MgCaRb2As2 in P-4m2 by PBEsol -> bulk modulus K 25 GPa
Ta7In in Cmmm, at 6 GPa by MGGAC -> N(E) within ~0.2 eV of EF 0.730 states/eV per atom
Ca2Sn in Pnma by PBEsol (remark: doubtful: it relaxed to a cell whose proportions differ from the given one's by over 8%) -> theoretical bandgap energy 0.00 eV [experiment: band gap = 0.9 eV (PbCl2 type)]
SnZnBeGeP4 in C2 by HSEsol -> theoretical bandgap energy 1.65 eV